Task: estimate the r2SCAN with HSE06 band edges result for interstitial Ru in CaF2 (Fm-3m) (remark: a lower state may be missing; an unsure finite-size correction; such peaks were too low in GaN).
Answer: emission peak if radiative (electron capture at charge +2) 3.29 eV

Task: estimate the r2SCAN result for hydrogen interstitial defect in amorphous In-Ga-Zn oxide of metal composition In:Ga:Zn = 4:1:1 (q = -1, d(H–In) = 1.86 Å, 2.02 Å, d_min(H···O) = 2.47 Å) (remark: a learned potential made the glass; this method's wavenumbers just missed their lab check).
Answer: highest harmonic wavenumber of H 1401 cm-1 and Bader charge of H -0.45 e

Q: What does B2GP-PLYP-D3(BJ)//ωB97X-D3(BJ) give for the gas-phase dissociative ionization e⁻ + Zr(OiPr) → Zr⁺ + OiPr + 2 e⁻ (remark: not checked against measurements; spin-contaminated; an atom's spin-orbit lowering may be too small)?
A: The thermochemical threshold energy at 0 K is 11.47 eV.

Q: What does HSE06-D3(BJ)//r2SCAN+rVV10 give for the reaction N-H* + CoCp2 → N-Co(C5H5)* + CpH (first ligand exchange) on β-phase Si3N4(0001) with surface group densities of 6.0 nm⁻² (NH2) and 6.0 nm⁻² (NH) (surface cell area 1.50 nm²) (remark: not checked against measurements; its electronic state is in doubt)?
A: The reaction energy (from the separated reactants to the separated products) is 0.64 eV, the reaction energy (from the separated reactants to the separated products, at the best site found) is 0.26 eV and the desorption energy of the gaseous product is -0.54 eV.

Q: What does r2SCAN+rVV10 give for the reaction H* + H* → H2(g) (recombinative desorption) at the two atoms of one dimer (Si-H and Si-H) on otherwise clean Si(001)-2×1, strained by −3.0% in its plane (2.22 nm² cell) (remark: this method missed its lab check on barriers)?
A: The activation barrier is 2.45 eV and the reverse barrier (from the adsorbed products) is 0.50 eV.

Task: estimate the HSE06 result for Ir2ZnB2 (I4/mmm) (structure optimized with r2SCAN).
Answer: mean Fermi velocity 7.39 ×10⁵ m/s

Q: What does LC-ωPBE-D3(BJ)/SMD//B3LYP-D4 give for H3PO4 attack on cluster-modeled low-k organosilicate (SiF3-CH3) in water with Si-C bond rupture (associative pathway, 3 additional explicit waters, etchant concentration 1 mol/L) (remark: this method missed its lab check)?
A: The Gibbs energy of the reactant complex relative to the separated reactants (25 °C) is 33.7 kJ/mol, the Gibbs energy of the first transition state relative to the separated reactants (Si-O forms, 25 °C) is 45.3 kJ/mol, the Gibbs energy of the intermediate relative to the separated reactants (adduct, 25 °C) is 38.9 kJ/mol, the Gibbs energy of the second transition state relative to the separated reactants (Si-O forms, Si-C breaks and H transfer, 25 °C) is 158.5 kJ/mol and the Gibbs energy of the product complex relative to the separated reactants (25 °C) is -42.2 kJ/mol.

Q: What does optB88-vdW//r2SCAN+rVV10 give for the reaction C3H9Si* + H2O → C3H10Si + OH* at a full inhibitor layer of chlorotrimethylsilane (bound by SiMe3Cl → SiC3H9* + Cl*; 2.0 per nm²) on bare tungsten(110) (1.48 nm² surface unit cell) (remark: r2SCAN+rVV10 missed its lab check on layers' densities and losses; includes a rearrangement of the surface; the products lie above the transition state)?
A: The activation barrier (from the adsorbed state) is 0.43 eV.

Task: estimate the BEEF-vdW on rescaled rev-vdW-DF2 geometries result for Mo in place of one Ru atom 2.3 Å below the stepped Ru(10-15) surface (remark: the same calculation in rev-vdW-DF2 missed its lab check on pure metals).
Answer: substitution energy (Mo taken from solid Mo, Ru returned to solid Ru) -0.58 eV and segregation energy (from the like site 3.9 Å deep, negative if this site is favored) -0.23 eV

Q: What does PBEsol on r2SCAN+rVV10 geometries give for a (110) superlattice of rutile TiO2 and SnO2 (1 and 3 cation planes in turn, stress-free, space group Pm, the ideal rutile cell's axes a ≤ b) (remark: not checked against measurements)?
A: The mean Born effective charge of O along a is -2.21 e, the mean Born effective charge of O along b is -2.21 e and the mean Born effective charge of O along c is -2.53 e.

Task: estimate the PBE0-D3(BJ) result for the gas-phase reaction SnMe3(OEt) → SnMe3(OH) + C2H4 (remark: not checked against measurements).
Answer: reaction enthalpy at 298 K 67.4 kJ/mol and reaction entropy at 298 K and 1 bar 162 J/(mol K)

Q: What does HSE06-D3(BJ)//r2SCAN+rVV10 give for the reaction Zr* + 4 F* + 3 SiBr4(g) → Zr vacancy + ZrFBr3(g) + 3 SiFBr3(g) at a top Zr atom (originally bonded to already come out onto the surface, 6.4 Å from its site, and has 6 F) on surface-fluorinated monoclinic ZrO2(-111) (F coverage: 18.0 atoms/nm²) (for a reconstructed variant of the surface, lateral cell area 1.33 nm²) (remark: r2SCAN+rVV10 missed its lab check on which materials etch; the surface has many rebuilt forms, and lower ones may exist; the surface is metastable, as it has a lower form)?
A: The overall reaction energy per atom removed is 1.58 eV.